Computed values

Q: What does r2SCAN+D3(BJ) give for Al substituting for Sn in Cu2CdSnS3Se in Cm (1 in 4)?
A: The substitution energy is -1.63 eV.

Q: What does r2SCAN+D3(BJ) give for a substitutional Cl impurity at the C site (ClC) in Ti₆CSb₂ in #189 (1 out of 6)?
A: The substitution energy is 0.84 eV.

Task: estimate the BEEF-vdW result for ZnPt20Ag15 in Cm.
Answer: density of states within about 0.4 eV of the Fermi level 0.784 states/eV per atom

Task: estimate the HSE06 result for Ti4CuAl3 in R3m.
Answer: density of states within about 0.2 eV of the Fermi level 0.505 states/eV per atom